[HSE] a Si dangling bond (backed by three O) with added OH near the interface of SiO2 on Si(001) (model 2), 2.6 Å into the amorphous SiO2 from interface 1 (remark: one site in one model; the site was built around H, so may be tight; a lower structure may be missing; its depth differs with its charge; not checked against measurements): passivation reaction energy (negative if exothermic) exchanging atoms with O2 molecules and H2 molecules at a Fermi level at mid-gap of Si = -5.51 eV, reaction energy for passivation by H2O with release of 1/2 H2 (EF at Si mid-gap, negative = exothermic) = -2.89 eV